Computed values

[DFT (r2SCAN)] Zr5ScN6 [C2/m]: resistivity–mean free path product along the worst axis = 11.9 ×10⁻¹⁶ Ω m²
[DFT (r2SCAN)] WNb14Sb [Cmmm]: resistivity–mean free path product along the worst axis = 16.3 ×10⁻¹⁶ Ω m²
[DFT (r2SCAN)] Al3Fe2Ba [Cmcm]: resistivity–mean free path product along the worst axis = 51.0 ×10⁻¹⁶ Ω m²
[DFT (r2SCAN)] Ga7AuBa2 [P4mm]: resistivity–mean free path product along the worst axis = 45.2 ×10⁻¹⁶ Ω m²
[DFT (r2SCAN)] BaIn3Sn [Imm2]: resistivity–mean free path product along the worst axis = 130 ×10⁻¹⁶ Ω m²
[DFT (r2SCAN)] Ni8BP2 [C2/m]: resistivity–mean free path product along the worst axis = 18.0 ×10⁻¹⁶ Ω m²
[DFT (r2SCAN)] Sc2CoSn6 [Cmmm]: resistivity–mean free path product along the worst axis = 30.9 ×10⁻¹⁶ Ω m²
[DFT (r2SCAN)] Ag2MgSrGe [Imm2]: resistivity–mean free path product along the worst axis = 33.8 ×10⁻¹⁶ Ω m²